DFT results

Calculations on ordered CuBr$_{0.5}$Cl$_{0.5}$ (Cm, monoclinic) with PBE yield a mean separation ⟨d⟩ between chlorine and its 4 closest neighbors of 2.354 Å and a mean separation ⟨d⟩ between bromine and its 4 closest neighbors of 2.479 Å.